Calculated properties

With PET-OMat-S (machine-learned potential), we obtain for tetragonal lithium rhenium molybdenum nitride Li₁₂ReMoN₈ in P4̄m2 a B0 of 78 GPa.
Calculations on rhombohedral vanadium tungsten niobium carbide V₂WNb₂C₅ in R3̄m (+2% equibiaxial strain in (0001)) with PET-OMAD-S (machine-learned potential) yield a strain energy per atom of 10.52 meV/atom and an avg. in-plane stress (+ = tension) of 8.309 GPa.